DFT results

Compound  Symmetry  Case  Functional  Remark  Total spin magnetic moment of the cell [μ_B]  Largest on-site spin moment [μ_B]
NaIn2BiI6 (sodium indium bismuth iodide)  R3, no. 146  neutral In vacancy (V_In) (site 1 of 2), 30-atom cell  PBEsol  doubtful: the moment doesn't fit the electron count, so bands are partly filled on this k-mesh  0.550  0.101